Calculated properties

| formula | symmetry | theory | barrier to sliding [meV/Å²] | barrier to sliding, at the harder gap if there are two [meV/Å²] |
|---|---|---|---|---|
| BiNi2Te2 | P63/mmc | r2SCAN+rVV10 | 6.23 | 6.23 |